DFT results

| Formula | Space group | Method | Phonon thermal conductivity at T = 300 K (Slack model) [W/(m K)] |
|---|---|---|---|
| Cd2In6Sn2AsP9 | P2, #3 | Slack's formula on r2SCAN+rVV10's elastic constants | 2.4 |
| RbBaSr3MgSbTe4 | P4/nmm, #129 | Slack's formula on r2SCAN's elastic constants | 1.5 |